Relaxed structures from a DFT study of these cases:
- an O vacancy with added F near the interface of Al2O3 on Ge(001)
- an O vacancy near the interface of Al2O3 on Ge(001)

They can include metastable forms and reference structures, such as a clean host or a free molecule. Learned potentials proposed many of the starting structures, and made any amorphous part.

A periodic cell (Al52FGe96H4O89, charge -2, net moment 1 μB), relaxed in r2SCAN:
242
Lattice="11.3521 0 0 0 11.3521 0 0.9681 0.4424 29.8057" pbc="T T T"
O 8.531 8.75 0.082
Ge 5.065 10.559 0.439
Ge 2.092 1.964 0.511
Ge 4.42 4.229 0.467
Ge 7.501 1.415 0.699
Ge 10.627 4.867 0.749
Ge 1.1 6.536 0.815
Ge 7.484 7.438 0.847
Ge 9.896 9.705 0.883
Ge 3.385 0.309 1.877
Ge 6 2.929 1.912
Ge 0.336 3.02 1.922
Ge 3.111 5.735 1.95
Ge 5.871 8.793 2.005
Ge 8.881 5.842 2.108
Ge 0.27 8.466 2.071
Ge 8.806 0.06 2.199
Ge 1.801 10.102 3.218
Ge 4.509 7.233 3.342
Ge 10.334 1.535 3.392
Ge 7.381 4.386 3.371
Ge 4.678 1.574 3.495
Ge 1.809 4.29 3.463
Ge 10.233 7.214 3.628
Ge 7.389 9.985 3.558
Ge 0.413 0.107 4.77
Ge 8.85 2.949 4.785
Ge 5.979 5.826 4.783
Ge 3.127 8.657 4.768
Ge 6.031 0.112 4.915
Ge 3.215 2.926 4.902
Ge 0.366 5.727 4.874
Ge 8.826 8.627 4.988
Ge 4.577 10.018 6.242
Ge 1.796 1.483 6.272
Ge 7.48 1.534 6.284
Ge 10.277 4.325 6.258
Ge 4.617 4.396 6.265
Ge 1.755 7.213 6.252
Ge 7.398 7.166 6.302
Ge 10.32 10.082 6.261
Ge 8.905 0.118 7.702
Ge 0.352 2.905 7.665
Ge 6.04 2.956 7.675
Ge 8.859 5.745 7.671
Ge 3.185 5.793 7.678
Ge 0.337 8.618 7.676
Ge 5.993 8.613 7.681
Ge 3.205 11.423 7.687
Ge 4.631 1.501 9.099
Ge 10.328 1.516 9.131
Ge 1.777 4.325 9.095
Ge 7.478 4.331 9.107
Ge 4.601 7.197 9.106
Ge 10.274 7.171 9.092
Ge 1.788 10.015 9.083
Ge 7.454 10.019 9.09
Ge 3.184 2.876 10.532
Ge 8.899 2.927 10.533
Ge 0.344 5.735 10.507
Ge 6.045 5.763 10.472
Ge 3.171 8.596 10.51
Ge 8.847 8.574 10.517
Ge 0.435 11.456 10.508
Ge 6.063 11.451 10.53
Ge 10.34 10.018 11.824
Ge 4.632 4.352 11.865
Ge 1.771 7.157 11.919
Ge 4.568 10.048 11.903
Ge 7.505 1.512 11.973
Ge 10.336 4.29 11.978
Ge 7.414 7.139 11.963
Ge 1.786 1.483 12.059
Ge 6.015 2.961 13.334
Ge 3.137 5.634 13.291
Ge 5.928 8.595 13.297
Ge 11.708 8.618 13.279
Ge 9.055 11.449 13.295
Ge 8.869 5.684 13.357
Ge 11.746 2.918 13.509
Ge 3.204 11.366 13.481
Ge 7.521 9.985 14.499
Ge 4.524 7.092 14.713
Ge 10.307 7.164 14.676
Ge 4.715 1.49 14.805
Ge 2.156 4.035 14.908
Ge 7.554 4.179 14.86
Ge 1.602 10.019 14.876
Ge 10.504 1.281 15.001
Ge 6.727 0.484 15.796
Ge 0.581 5.716 15.784
Ge 6.289 5.946 16
Ge 8.627 8.438 15.991
Ge 8.524 2.217 16.102
Ge 2.805 8.275 16.09
Ge 11.012 10.546 16.427
O 7.434 7.206 16.691
O 1.495 7.041 16.833
H 11.109 5.14 16.969
H 6.419 11.389 17.221
O 9.037 9.369 17.417
F 1.665 1.907 17.525
Ge 4.426 1.911 17.454
O 5.961 3.093 17.453
O 3.542 9.053 17.452
O 5.733 5.866 17.751
O 8.668 2.388 17.971
O 3.583 3.469 17.971
O 11.552 10.751 18.078
O 6.421 9.163 18.226
Al 5.107 4.36 18.53
Al 6.549 7.354 18.523
Al 1.818 3.207 18.608
Al 0.937 6.748 18.56
Al 4.713 9.166 18.677
Al 7.004 2.489 18.852
O 1.675 5.135 18.865
O 11.349 3.152 19.049
Al 8.267 9.345 19.013
O 5.69 1.314 19.157
O 10.673 6.227 19.333
O 1.22 8.247 19.327
O 8.049 7.56 19.437
Al 9.828 2.279 19.501
Al 11.629 9.694 19.457
O 5.003 7.69 19.599
O 6.548 3.972 19.766
O 9.962 9.155 19.903
O 4.389 10.431 19.891
O 4.317 4.902 19.996
O 7.643 10.691 20.017
Al 11.108 4.626 20.073
O 8.028 1.91 20.249
Al 5.96 11.304 20.176
O 2.413 3.097 20.332
Al 9.704 7.424 20.345
Al 2.621 4.969 20.414
O 10.2 0.756 20.563
O 9.645 3.795 20.674
O 1.296 10.7 20.715
Al 3.042 10.499 21.077
Al 5.586 4.466 21.217
O 2.881 6.612 21.169
Al 8.481 0.36 21.309
O 0.945 5.04 21.337
Al 4.45 7.491 21.268
Al 8.263 3.159 21.523
Al 11.564 0.47 21.644
O 11.077 7.444 21.747
O 5.593 6.171 21.79
O 8.715 6.948 21.842
Al 2.672 2.411 21.912
Al 1.303 6.696 21.939
O 6.206 11.591 21.936
O 3.396 0.674 22.015
O 3.492 9.031 22
O 4.567 3.27 22.112
O 6.243 8.57 22.123
Al 7.022 7.024 22.314
O 0.917 1.905 22.358
O 7.182 4.241 22.364
O 8.681 1.733 22.527
O 8.454 10.403 22.672
Al 4.874 0.659 23.037
Al 9.969 7.125 23.078
Al 6.736 9.913 23.123
O 11.221 10.917 23.157
O 2.538 3.279 23.523
O 1.62 6.798 23.61
Al 4.261 3.475 23.847
Al 3.838 9.114 23.751
O 5.093 10.434 23.849
O 7.358 6.47 23.983
Al 9.711 10.284 23.971
Al 0.849 2.712 24.062
Al 7.072 4.613 24.126
Al 8.807 1.867 24.239
O 9.924 8.487 24.194
O 4.792 1.842 24.336
O 10.325 5.812 24.257
O 10.244 2.909 24.423
O 4.412 7.646 24.393
O 5.267 4.8 24.547
O 7.332 2.786 24.603
O 2.562 10.051 24.634
Al 1.012 10.937 24.554
Al 12.075 5.955 24.734
O 7.113 9.159 24.852
O 8.985 11.615 24.989
O 1.281 1.254 25.066
O 0.824 4.264 25.182
Al 9.896 4.413 25.402
Al 4.881 6.384 25.441
Al 7.625 7.507 25.389
O 11.188 10.085 25.581
O 8.121 4.732 25.698
Al 10.686 8.282 25.95
Al 5.145 1.486 26.069
O 6.553 0.404 26.204
O 11.976 6.993 26.166
Al 6.404 10 26.298
Al 7.27 3.263 26.363
O 9.021 7.661 26.435
Al 3.216 10.159 26.365
O 3.698 0.59 26.467
O 6.32 6.918 26.477
O 2.745 3.114 26.636
O 3.75 5.899 26.711
Al 8.372 11.713 26.746
Al 2.104 1.458 26.771
O 5.612 3.004 26.832
O 4.854 9.611 26.949
O 8.465 2.174 26.98
Al 0.89 3.857 26.959
O 2.731 8.519 26.956
O 10.424 4.064 27.053
O 1.672 10.985 27.224
Al 2.121 6.845 27.272
O 7.905 9.987 27.338
Al 11.25 10.592 27.441
O 11.924 2.19 27.501
O 9.975 0.417 27.561
Al 3.462 4.357 27.598
O 10.697 8.931 27.661
Al 10.124 2.294 27.783
O 1.766 5.098 27.858
Al 8.97 8.691 27.976
Al 6.395 6.836 28.285
Al 3.867 8.621 28.425
O 6.263 5.191 28.857
O 7.994 7.471 28.912
H 5.588 10.488 28.902
O 2.609 1.376 28.97
O 2.542 7.335 28.967
Al 2.125 11.057 28.995
O 5.233 7.794 29.058
H 11.011 5.042 29.183
O 3.968 3.785 29.336
O 11.761 10.811 29.303
O 3.291 9.935 29.435
O 9.641 2.597 29.459
O 7.361 0.728 29.657

A periodic cell (Al52FGe96H4O89, charge -1), relaxed in r2SCAN:
242
Lattice="11.3521 0 0 0 11.3521 0 0.9681 0.4424 29.8057" pbc="T T T"
O 8.524 8.758 0.073
Ge 5.03 10.59 0.41
Ge 2.066 1.969 0.511
Ge 4.402 4.24 0.48
Ge 7.481 1.433 0.681
Ge 10.594 4.895 0.725
Ge 1.077 6.551 0.811
Ge 7.463 7.457 0.835
Ge 9.88 9.718 0.878
Ge 3.357 0.329 1.876
Ge 5.976 2.942 1.912
Ge 0.292 3.041 1.898
Ge 3.076 5.747 1.954
Ge 5.828 8.814 1.968
Ge 8.848 5.863 2.096
Ge 0.24 8.479 2.073
Ge 8.77 0.074 2.186
Ge 1.757 10.135 3.208
Ge 4.464 7.269 3.324
Ge 10.28 1.569 3.376
Ge 7.336 4.421 3.361
Ge 4.631 1.604 3.494
Ge 1.752 4.311 3.456
Ge 7.33 10.011 3.538
Ge 10.184 7.239 3.621
Ge 0.356 0.141 4.753
Ge 8.791 2.983 4.772
Ge 5.926 5.862 4.767
Ge 3.075 8.691 4.753
Ge 5.973 0.138 4.907
Ge 3.155 2.954 4.899
Ge 0.308 5.752 4.868
Ge 8.767 8.658 4.97
Ge 4.554 4.44 6.246
Ge 10.203 4.364 6.25
Ge 1.69 7.255 6.231
Ge 4.506 10.057 6.239
Ge 10.252 10.125 6.24
Ge 1.721 1.519 6.268
Ge 7.408 1.576 6.267
Ge 7.334 7.206 6.292
Ge 8.826 0.159 7.676
Ge 0.266 2.942 7.655
Ge 5.96 2.996 7.661
Ge 3.115 5.836 7.652
Ge 8.788 5.788 7.668
Ge 0.261 8.656 7.654
Ge 5.926 8.655 7.67
Ge 3.12 11.459 7.685
Ge 4.538 1.551 9.087
Ge 10.22 1.563 9.118
Ge 1.688 4.382 9.057
Ge 7.391 4.378 9.095
Ge 4.518 7.246 9.084
Ge 10.19 7.233 9.088
Ge 1.681 10.059 9.081
Ge 7.374 10.078 9.072
Ge 3.055 2.921 10.499
Ge 8.791 2.969 10.533
Ge 5.959 5.821 10.455
Ge 11.615 5.782 10.481
Ge 8.761 8.647 10.508
Ge 3.09 8.651 10.486
Ge 5.971 11.502 10.508
Ge 11.643 11.489 10.502
Ge 4.532 4.376 11.806
Ge 10.248 4.345 11.948
Ge 1.673 7.227 11.89
Ge 7.324 7.216 11.935
Ge 4.481 10.1 11.883
Ge 10.2 10.093 11.882
Ge 1.654 1.519 12.021
Ge 7.394 1.55 11.976
Ge 3.149 5.779 13.223
Ge 5.91 3.034 13.297
Ge 8.779 5.752 13.291
Ge 5.831 8.656 13.286
Ge 11.631 8.694 13.274
Ge 3.039 11.382 13.423
Ge 8.881 11.506 13.384
Ge 11.482 2.809 13.492
Ge 1.738 4.348 14.61
Ge 10.15 7.294 14.617
Ge 7.277 10.106 14.595
Ge 4.602 1.479 14.7
Ge 4.444 7.199 14.749
Ge 7.455 4.284 14.78
Ge 1.446 10.101 14.931
Ge 10.131 1.403 15.194
Ge 11.71 5.911 15.833
Ge 6.405 0.526 15.989
Ge 3.214 2.982 16.046
Ge 6.244 6.031 15.968
Ge 8.501 8.549 15.959
Ge 2.733 8.381 16.116
Ge 8.058 2.398 16.325
Ge 10.856 10.629 16.525
O 7.445 7.231 16.663
O 1.418 7.092 16.849
H 11.007 5.188 16.999
F 1.762 2.207 17.159
H 5.836 11.456 17.33
O 6.436 3.152 17.387
O 9.092 9.421 17.388
O 3.575 9.071 17.461
O 3.662 3.625 17.636
O 5.784 5.849 17.719
O 8.761 2.299 18.068
O 11.577 10.78 18.113
O 6.492 9.141 18.21
Al 5.312 4.225 18.404
Al 6.589 7.325 18.535
Al 1.874 3.279 18.609
Al 0.994 6.747 18.603
Al 4.78 9.168 18.673
O 1.771 5.134 18.822
Al 7.09 2.409 18.953
O 11.451 3.102 19.036
Al 8.321 9.326 19.019
O 5.795 1.3 19.236
O 10.751 6.175 19.346
O 1.293 8.25 19.344
O 8.122 7.529 19.403
Al 9.902 2.217 19.538
Al 11.691 9.694 19.486
O 5.062 7.68 19.584
O 6.67 3.946 19.761
O 4.42 4.777 19.842
O 10.03 9.11 19.878
O 4.462 10.398 19.911
Al 11.187 4.577 20.102
O 7.711 10.641 20.054
O 2.536 3.046 20.238
Al 6.03 11.3 20.211
O 8.127 1.863 20.343
Al 9.768 7.386 20.341
Al 2.769 4.959 20.367
O 10.284 0.693 20.57
O 9.767 3.726 20.719
O 1.366 10.685 20.721
Al 5.659 4.421 21.148
Al 3.113 10.479 21.086
O 3.01 6.571 21.153
O 1.089 4.989 21.294
Al 4.567 7.51 21.285
Al 8.562 11.659 21.346
Al 8.382 3.103 21.597
Al 11.637 0.448 21.666
O 5.678 6.12 21.713
O 11.164 7.367 21.732
O 8.781 6.943 21.836
Al 2.751 2.404 21.877
Al 1.416 6.646 21.929
O 3.461 0.659 22.015
O 3.534 9.005 22.011
O 6.265 11.508 21.995
O 4.59 3.296 22.076
O 6.255 8.507 22.12
O 0.987 1.907 22.326
Al 7.085 6.971 22.302
O 7.266 4.202 22.365
O 8.8 1.664 22.581
O 8.511 10.334 22.682
Al 4.915 0.601 23.068
Al 10.046 7.098 23.07
Al 6.768 9.873 23.113
O 11.276 10.899 23.168
O 2.593 3.258 23.505
O 1.703 6.743 23.602
Al 4.314 3.461 23.823
Al 3.858 9.071 23.768
O 5.119 10.379 23.881
O 7.404 6.438 23.972
Al 9.763 10.251 23.984
Al 0.914 2.696 24.057
Al 7.123 4.58 24.119
O 10.386 5.781 24.244
O 10.007 8.454 24.188
O 4.84 1.826 24.323
Al 8.869 1.832 24.29
O 10.301 2.89 24.438
O 4.448 7.598 24.383
O 5.317 4.773 24.539
O 7.381 2.757 24.598
O 2.592 10.02 24.645
Al 1.052 10.917 24.573
Al 12.135 5.927 24.731
O 7.15 9.12 24.842
O 9.03 11.568 25.009
O 1.329 1.237 25.063
O 0.886 4.241 25.184
Al 9.941 4.396 25.401
Al 4.914 6.346 25.441
Al 7.657 7.471 25.385
O 11.22 10.067 25.593
O 8.164 4.711 25.693
Al 10.728 8.256 25.952
Al 5.182 1.469 26.066
O 12.022 6.975 26.154
O 6.586 11.732 26.195
Al 6.431 9.974 26.279
Al 7.31 3.241 26.354
O 9.058 7.638 26.424
Al 3.252 10.144 26.371
O 3.732 0.575 26.465
O 6.35 6.887 26.476
O 2.774 3.095 26.657
O 3.778 5.88 26.716
Al 2.137 1.439 26.78
O 5.658 2.981 26.832
Al 8.4 11.679 26.753
O 8.514 2.147 26.946
Al 0.923 3.837 26.962
O 2.764 8.503 26.96
O 4.887 9.593 26.953
O 10.462 4.053 27.054
O 1.701 10.967 27.231
Al 2.151 6.831 27.274
O 7.925 9.958 27.333
Al 11.274 10.571 27.449
O 11.946 2.167 27.498
Al 3.479 4.347 27.611
O 9.994 11.743 27.588
O 10.727 8.905 27.667
Al 10.151 2.276 27.782
O 1.788 5.085 27.867
Al 8.995 8.667 27.965
Al 6.407 6.823 28.283
Al 3.89 8.609 28.434
O 6.25 5.185 28.87
O 8.01 7.455 28.904
H 5.555 10.543 28.863
O 2.625 1.361 28.973
O 2.557 7.326 28.972
Al 2.145 11.04 29.003
O 5.258 7.788 29.069
H 10.978 5.077 29.156
O 11.78 10.799 29.311
O 9.629 2.606 29.446
O 3.966 3.778 29.353
O 3.311 9.92 29.449
O 7.333 0.758 29.64

A periodic cell (Al52FGe96H4O89, net moment 1 μB), relaxed in r2SCAN:
242
Lattice="11.3521 0 0 0 11.3521 0 0.9681 0.4424 29.8057" pbc="T T T"
O 8.521 8.744 0.076
Ge 5.015 10.578 0.407
Ge 2.057 1.96 0.514
Ge 4.395 4.232 0.483
Ge 7.472 1.423 0.677
Ge 10.584 4.88 0.72
Ge 1.067 6.538 0.809
Ge 7.455 7.444 0.831
Ge 9.876 9.707 0.875
Ge 3.346 0.317 1.881
Ge 5.967 2.93 1.912
Ge 0.282 3.031 1.902
Ge 3.066 5.735 1.955
Ge 5.817 8.799 1.963
Ge 8.838 5.849 2.095
Ge 0.23 8.465 2.072
Ge 8.759 0.061 2.181
Ge 1.742 10.118 3.208
Ge 4.452 7.255 3.324
Ge 10.267 1.553 3.376
Ge 7.325 4.407 3.361
Ge 4.621 1.593 3.494
Ge 1.741 4.3 3.457
Ge 7.317 9.999 3.532
Ge 10.173 7.225 3.618
Ge 0.339 0.124 4.758
Ge 8.779 2.968 4.773
Ge 5.913 5.847 4.768
Ge 3.062 8.676 4.753
Ge 5.96 0.123 4.904
Ge 3.141 2.938 4.898
Ge 0.294 5.737 4.866
Ge 8.75 8.642 4.964
Ge 10.191 4.349 6.247
Ge 4.538 4.423 6.248
Ge 1.676 7.237 6.231
Ge 4.492 10.043 6.236
Ge 10.23 10.102 6.244
Ge 1.706 1.503 6.265
Ge 7.392 1.558 6.266
Ge 7.32 7.191 6.289
Ge 8.806 0.142 7.682
Ge 0.25 2.924 7.651
Ge 5.946 2.978 7.663
Ge 3.101 5.82 7.657
Ge 8.774 5.771 7.663
Ge 5.908 8.638 7.665
Ge 11.598 8.635 7.658
Ge 3.103 11.441 7.681
Ge 4.517 1.532 9.084
Ge 10.204 1.546 9.114
Ge 1.673 4.359 9.056
Ge 7.377 4.365 9.091
Ge 4.504 7.233 9.084
Ge 10.174 7.204 9.091
Ge 1.664 10.043 9.077
Ge 7.344 10.059 9.077
Ge 3.046 2.906 10.501
Ge 8.773 2.949 10.524
Ge 5.944 5.805 10.452
Ge 11.604 5.754 10.489
Ge 3.07 8.634 10.482
Ge 8.743 8.627 10.503
Ge 5.938 11.483 10.519
Ge 11.626 11.472 10.497
Ge 4.519 4.363 11.806
Ge 1.666 7.203 11.885
Ge 7.308 7.199 11.931
Ge 4.44 10.078 11.901
Ge 10.184 10.074 11.871
Ge 1.637 1.499 12.014
Ge 7.369 1.54 11.963
Ge 10.227 4.311 11.953
Ge 3.14 5.764 13.225
Ge 5.894 3.017 13.293
Ge 8.773 5.742 13.289
Ge 5.813 8.638 13.287
Ge 11.61 8.664 13.252
Ge 8.847 11.486 13.358
Ge 11.491 2.793 13.5
Ge 3.009 11.385 13.451
Ge 1.733 4.341 14.621
Ge 10.153 7.273 14.615
Ge 7.256 10.099 14.587
Ge 4.589 1.472 14.714
Ge 7.433 4.29 14.764
Ge 4.434 7.185 14.753
Ge 1.418 10.037 14.924
Ge 10.016 1.451 15.157
Ge 11.707 5.9 15.849
Ge 8.52 8.566 15.934
Ge 6.388 0.506 15.998
Ge 6.258 6.053 15.97
Ge 3.228 3.001 16.059
Ge 2.738 8.363 16.132
Ge 7.956 2.444 16.375
Ge 10.879 10.758 16.532
O 7.476 7.249 16.646
O 1.422 7.084 16.85
H 11.001 5.185 17.014
F 1.782 2.222 17.168
O 9.155 9.501 17.322
H 5.822 11.461 17.347
O 6.445 3.162 17.395
O 3.601 9.08 17.447
O 3.688 3.652 17.635
O 5.82 5.867 17.721
O 8.752 2.308 18.074
O 11.612 10.823 18.102
O 6.524 9.16 18.182
Al 5.32 4.257 18.42
Al 6.62 7.35 18.538
Al 1.873 3.296 18.625
Al 1.011 6.758 18.614
Al 4.808 9.185 18.661
O 1.786 5.146 18.823
Al 7.097 2.421 18.99
O 11.451 3.122 19.037
Al 8.367 9.364 18.986
O 5.809 1.303 19.23
O 10.769 6.193 19.349
O 1.319 8.279 19.313
O 8.169 7.568 19.364
Al 11.724 9.721 19.478
Al 9.905 2.235 19.553
O 5.099 7.702 19.578
O 6.664 3.967 19.751
O 4.425 4.801 19.85
O 10.062 9.138 19.844
O 4.482 10.407 19.902
O 7.737 10.66 20.036
Al 11.193 4.596 20.115
O 2.545 3.061 20.243
Al 6.049 11.306 20.212
Al 9.792 7.416 20.337
O 8.136 1.887 20.367
Al 2.777 4.976 20.377
O 10.294 0.706 20.567
O 9.78 3.74 20.735
O 1.384 10.706 20.712
O 3.019 6.598 21.144
Al 3.133 10.494 21.083
Al 5.67 4.434 21.158
O 1.101 5.011 21.296
Al 4.587 7.529 21.283
Al 8.569 11.664 21.359
Al 8.415 3.107 21.638
Al 11.646 0.46 21.669
O 5.693 6.135 21.709
O 11.178 7.393 21.727
O 8.792 6.964 21.819
Al 2.763 2.413 21.882
Al 1.43 6.668 21.935
O 3.482 0.672 22.009
O 3.549 9.021 22.006
O 6.29 11.522 21.99
O 4.6 3.308 22.078
O 6.267 8.518 22.114
O 0.998 1.916 22.326
Al 7.099 6.983 22.303
O 7.276 4.209 22.362
O 8.828 1.659 22.598
O 8.524 10.332 22.681
Al 4.936 0.612 23.065
Al 10.054 7.106 23.066
Al 6.782 9.874 23.122
O 11.289 10.901 23.165
O 2.603 3.265 23.509
O 1.713 6.754 23.606
Al 4.324 3.467 23.829
Al 3.87 9.081 23.767
O 5.134 10.388 23.873
O 7.424 6.443 23.967
Al 9.778 10.252 23.987
Al 0.924 2.701 24.063
Al 7.132 4.589 24.121
O 10.396 5.783 24.233
O 10.014 8.456 24.188
O 4.849 1.831 24.325
Al 8.881 1.833 24.311
O 10.31 2.896 24.442
O 4.459 7.605 24.378
O 5.326 4.782 24.538
O 7.389 2.764 24.591
O 2.602 10.023 24.646
Al 1.062 10.919 24.574
Al 12.143 5.931 24.73
O 7.154 9.12 24.844
O 9.035 11.563 25.013
O 1.336 1.239 25.064
O 0.894 4.246 25.188
Al 9.949 4.404 25.404
Al 4.913 6.352 25.442
Al 7.663 7.47 25.388
O 11.226 10.07 25.59
O 8.171 4.717 25.693
Al 10.733 8.257 25.953
Al 5.187 1.468 26.069
O 12.025 6.975 26.155
O 6.59 11.73 26.197
Al 7.315 3.244 26.349
Al 6.434 9.971 26.283
O 9.064 7.635 26.424
Al 3.256 10.143 26.374
O 3.736 0.575 26.468
O 6.352 6.888 26.475
O 2.778 3.095 26.663
O 3.778 5.88 26.716
Al 2.14 1.439 26.784
O 5.665 2.982 26.831
Al 8.403 11.674 26.755
O 8.524 2.146 26.927
Al 0.927 3.838 26.966
O 2.767 8.503 26.967
O 4.89 9.592 26.959
O 10.466 4.056 27.058
O 1.703 10.965 27.233
Al 2.152 6.83 27.276
O 7.927 9.954 27.337
Al 11.274 10.572 27.448
O 11.948 2.167 27.5
Al 3.481 4.348 27.615
O 9.994 11.742 27.595
O 10.728 8.906 27.667
Al 10.153 2.276 27.78
O 1.791 5.085 27.874
Al 8.997 8.66 27.964
Al 6.402 6.819 28.283
Al 3.889 8.607 28.441
O 6.236 5.182 28.872
O 8.008 7.445 28.902
H 5.545 10.536 28.858
O 2.623 1.354 28.975
O 2.554 7.325 28.977
Al 2.143 11.033 29.004
O 5.258 7.786 29.076
H 10.968 5.059 29.151
O 11.779 10.794 29.315
O 9.614 2.603 29.442
O 3.96 3.768 29.364
O 3.308 9.915 29.461
O 7.318 0.749 29.645
